reaction Ru(cymene)(chd)* → Ru(chd)* + cymene* on Ru(10-15), chd: 1,3-cyclohexadiene, cymene: p-cymene / r²SCAN+rVV10//rev-vdW-DF2 (remark: the same calculation in rev-vdW-DF2 missed its lab check; an adsorbate's ring lies on the surface, and has nearly left its metal; the barrier may be too low, as DFT didn't follow the whole path) / activation barrier from the adsorbed reactant 0.67 eV
the reaction Ru(Me-amd)2(CO)2* → Ru(Me-amd)2(CO)* + CO* on Al-terminated RuAl(100) precovered with 4.3 C2H5 per nm², 1.61 nm² cell, Me-amd: N,N'-dimethylacetamidinate / RPBE//rev-vdW-DF2 (remark: the reactant is unbound in this method, so this means little) / activation barrier from the adsorbed reactant 4.66 eV
reaction SiH3CH3* → CH3* + SiH3* on Ni-terminated δ-Ni2Si(100) (axes b < a < c) precovered with 2.9 PF3 per nm², simulation cell of 1.05 nm² in the surface plane / RPBE//rev-vdW-DF2 (remark: it may split as it lands; the barrier may be too high, as the path starts above the reactants' lowest state; the layer rearranges into a higher form than its reference, and a lower one may exist) / activation barrier from the adsorbed reactant 1.63 eV
Al(N(CH₃)₂)2Cl* decomposition to Al(N(CH₃)₂)Cl* and N(CH₃)₂* on the Al-terminated (10-11) surface of Ni₂Al₃ / r²SCAN+rVV10//rev-vdW-DF2 (remark: the same calculation in rev-vdW-DF2 missed its lab check) / activation barrier from the adsorbed reactant 0.93 eV / energy of the transition state relative to the gas-phase reactant -2.64 eV
CH₂CH* → C₂H₂* + H* on the Si/Ti-terminated C54-TiSi₂(131) surface (lattice parameters a < b < c) / RPBE//rev-vdW-DF2 / activation barrier from the adsorbed reactant 0.80 eV
the reaction Ir(MeCp)(cod)* → Ir(cyclo[CCH2CH2CHCHCH2CH2CH])(MeCp)* + H* on Ir(111) precovered with 3.7 NH per nm², 1.61 nm² cell, cod: 1,5-cyclooctadiene / optB88-vdW//rev-vdW-DF2 (remark: the same calculation in rev-vdW-DF2 missed its lab check on clean surfaces' barriers; the layer has a lower arrangement that the search missed; the search may have missed a lower arrangement of the layer) / activation barrier from the adsorbed reactant 1.15 eV
the reaction H2O* → OH* + H* on Rh(211) precovered with 1.7 (EtCp) per nm², 1.78 nm² cell / r²SCAN+rVV10//rev-vdW-DF2 (remark: the same calculation in rev-vdW-DF2 missed its lab check on clean surfaces' barriers; the slab's lower magnetic state isn't used) / activation barrier from the adsorbed reactant 0.71 eV / reverse activation barrier from the separately adsorbed products 1.29 eV
reaction Al(C2H5)3* → Al(C2H5)2* + C2H5* on Al/Ni-terminated NiAl(110) precovered with 3.0 Me-amd per nm², 1.64 nm² cell, Me-amd: N,N'-dimethylacetamidinate / rev-vdW-DF2 (remark: this method missed its lab check on clean surfaces' barriers; the barrier may be too high, as the path starts above the reactants' lowest state) / activation barrier from the adsorbed reactant 1.74 eV / energy of the transition state relative to the gas-phase reactant 1.18 eV
the reaction MoO2I2* → MoOI2* + O* on Mo(321) precovered with 5.4 Al per nm², 1.11 nm² cell / RPBE//rev-vdW-DF2 (remark: it may split as it lands) / activation barrier from the adsorbed reactant 0.30 eV
elementary step Al(acac)(CH₃)* → Al(acac)* + CH₃* on a Pt(111) slab, acac: acetylacetonate / RPBE//rev-vdW-DF2 (remark: the top lies below the separated reactants or products) / activation barrier from the adsorbed reactant -0.01 eV
adsorbed CH₃CCHC → adsorbed CH₂CCHC + adsorbed H on θ-CuAl₂(101) with Al/Cu termination / RPBE//rev-vdW-DF2 / activation barrier from the adsorbed reactant 1.63 eV
reaction Pt(CH3)3(Cp)* → Pt(CH3)3* + (Cp)* on Si-terminated PtSi(011) (axes b < a < c) precovered with 17.7 Pt per nm², simulation cell of 1.58 nm² in the surface plane / r²SCAN+rVV10//rev-vdW-DF2 (remark: the same calculation in rev-vdW-DF2 missed its lab check on clean surfaces' barriers; an adsorbed state may be short-lived; the barrier may be far too high, as the path may not begin at the reactant's lowest pose; the surface itself rearranges) / activation barrier from the adsorbed reactant 0.41 eV